Simulation summary

Compound  System  Functional  Remark  Quadrupole coupling C_Q of ²H [MHz]  Field-gradient asymmetry η
non-crystalline InGaZnO₄ formed by cooling at 3 kelvin per picosecond  H atom (neighbours In at 1.77 Å (which has 4 O), In at 2.44 Å (5 O); nearest O at 2.47 and 2.50 Å) at an O vacancy holding one H (charge -1; as H on metal; the missing O was bonded to 1 In, 1 Ga and 2 Zn; nearest metals Ga at 1.7 Å, Zn at 1.9 Å, In at 2.4 Å, Zn at 2.5 Å and Ga at 3.5 Å)  r2SCAN meta-GGA  such values missed their lab check, which had only other elements; a learned potential made the glass; it may ionize in a larger cell; metals trap two of the electrons, and in HSE06 such forms are almost never as stable as charge +1  0.057  0.05